Calculations on the sodium tantalum niobium sulfide Na2TaNbS6 (space group R3) with LDA (remark: doubtful: it includes the strain energy of another functional's geometry) yield an energy of formation of -1.10 eV per atom.
Calculations on the hafnium tungsten vanadium carbide HfWVC3 (space group P3m1) with PBE yield a computed band gap of 0.00 eV.
With LDA, we obtain for VCr (space group Pm-3m) (remark: doubtful: it includes the strain energy of another functional's geometry) an energy of mixing from V and Cr in the Im-3m structure of -90.82 meV/atom.
With PBE+D3(BJ), we obtain for Ga replacing Hf (site 1 of 2) in HfSeS (space group P3m1) (1 out of 8) a substitution energy of 3.96 eV.